thermal ALD of Ru on Ru(0001) from Ru(PhEt)(chd), then CH3CH2I, then H2, doses: 10 Pa for 2 s then 100 Pa for 10 s then 100 Pa for 10 s, with 5 s purges, PhEt: ethylbenzene, chd: 1,3-cyclohexadiene | a mean-field microkinetic model on r²SCAN+rVV10//rev-vdW-DF2 (worse than guessing on published processes) (remark: this model missed its lab check; the model has no sink for the precursor's carbon, so any that stays limits growth; self-limited growth, with solid C favoured) | net Ru growth per cycle (400 °C): 1.1 atoms/nm²